cubic iron(II,III) oxide, external pressure of 15 GPa by DFT-r2SCAN → unit-cell edge length a 8.269 Å, density 5.441 g/cc, mean distance to the closest neighbouring atom 1.918 Å, shortest O–neighbor distance in the first coordination shell 1.878 Å, first-shell O bond distance (max.) 2.018 Å, volume change -6.328 % [measured: Fe3O4 (cubic, Fd-3m) at ambient pressure: density = 5180 kg/m³ (293 K); Fe3O4 (magnetite, Fd-3m) at ambient pressure: a = 8.394 Å (natural mineral from schist)]